r²SCAN-L predicts that orthorhombic InAgS<sub>2</sub> (space group Pmn2<sub>1</sub>, No. 31) has a theoretical energy gap of 0.00 eV. In the lab, InAgS2 (chalcopyrite, I-42d) shows a band gap of 1.9 eV (298 K, low-temperature form).

HSE predicts that rhombohedral ordered In<sub>0.25</sub>Al<sub>0.75</sub>As<sub>0.5</sub>Sb<sub>0.5</sub> (space group R3m, No. 160) (at 1.5 GPa) has a theoretical energy gap of 1.19 eV.

HSE predicts that WC-type RuB has a theoretical energy gap of 0.00 eV.

LDA gives SrSnBr6 (space group Fm-3m) a theoretical energy gap of 0.77 eV.

r²SCAN+D4 predicts that hexagonal ordered SrAgP<sub>0.5</sub>As<sub>0.5</sub> (space group P-6m2, No. 187) (at 4 GPa) has a theoretical energy gap of 0.47 eV.

HSE gives monoclinic SrP<sub>4</sub> (space group P2<sub>1</sub>/c, No. 14) a theoretical energy gap of 0.92 eV.

HSE gives hexagonal AlMo<sub>4</sub>SiN<sub>2</sub> (space group P-6m2, No. 187) (on the lattice of Ti4AlSiN2) a theoretical energy gap of 0.00 eV.

HISS predicts that orthorhombic ordered Ga<sub>0.5</sub>Al<sub>0.5</sub>Sb<sub>0.75</sub>As<sub>0.25</sub> (space group Pmm2, No. 25) has a theoretical energy gap of 1.12 eV.

revPBE0 gives rhombohedral Bi<sub>2</sub>AgK<sub>2</sub>Rb<sub>3</sub> (space group R-3m, No. 166) a theoretical energy gap of 1.22 eV.

DD-PBE0 gives trigonal Sc<sub>2</sub>BAlN<sub>4</sub> (space group P3m1, No. 156) a theoretical energy gap of 3.92 eV.

DD-r²SCANH predicts that Sc5Ga3N8 (space group Immm) (on the lattice of Sc5Al3N8) has a theoretical energy gap of 1.77 eV.

GGA-PBEsol predicts that trigonal Cu<sub>2</sub>HfSc<sub>2</sub> (space group P-3m1, No. 164) has a theoretical energy gap of 0.00 eV.

HSE predicts that trigonal CrTiSe<sub>2</sub> (space group P-31m, No. 162) (remark: doubtful) has a theoretical energy gap of 0.00 eV.

r²SCAN+SOC predicts that monoclinic Ga<sub>5</sub>P<sub>2</sub>AsBi<sub>2</sub> (space group C2, No. 5) has a theoretical energy gap of 0.00 eV.

HSE12+SOC predicts that SrBiAgSe3 (space group Cmcm) has a theoretical energy gap of 1.13 eV.

rVV10 gives monoclinic ordered In<sub>0.75</sub>Ga<sub>0.25</sub>Te<sub>0.5</sub>Se<sub>0.25</sub>S<sub>0.25</sub> (space group Cm, No. 8) (+6.75% shear strain between [001] and [010]) (remark: doubtful: the gap is so narrow that the bands may be crossed or inverted) a theoretical energy gap of 0.03 eV.

HSE gives monoclinic TaScO<sub>4</sub> (space group C2/c, No. 15) a theoretical energy gap of 5.48 eV.

HSEsol predicts that trigonal NbVP<sub>2</sub> (space group P-3m1, No. 164) has a theoretical energy gap of 0.00 eV.

r²SCAN+D3(BJ) gives Zn8Sn3GeO16 (space group Cm) a theoretical energy gap of 0.84 eV.

r²SCAN gives monoclinic NaTe (space group C2/m, No. 12) a theoretical energy gap of 0.61 eV.

r²SCAN predicts that trigonal HfSSe (space group P3m1, No. 156) (+2% biaxial strain in the (0001) plane, other dimensions held) has a theoretical energy gap of 0.98 eV.

HSE gives monoclinic HfBaS<sub>3</sub> (space group C2/m, No. 12) a theoretical energy gap of 1.27 eV.

GGA-PBEsol predicts that orthorhombic CaO<sub>2</sub> (space group Immm, No. 71) has a theoretical energy gap of 1.90 eV.

SCAN predicts that tetragonal B<sub>2</sub>NAs (space group P-4m2, No. 115) (at 7.5 GPa) (remark: doubtful: the gap is so narrow that the bands may be crossed or inverted) has a theoretical energy gap of 0.08 eV.